crystal & system & functional & remark & adsorption energy (negative if bound) [eV] \\
\hline
ZrCl4 adsorbate on non-crystalline InGaZnO4 with an areal density of 6.9 OH groups per nm² & not dissociated, surface concentration 0.86E14 cm-2 & ωB97M-V//r2SCAN+rVV10 & not checked against measurements; one small patch, and a learned potential made the glass; the surface is metastable, as it has a lower form; a bond of the surface opens & -3.09 \\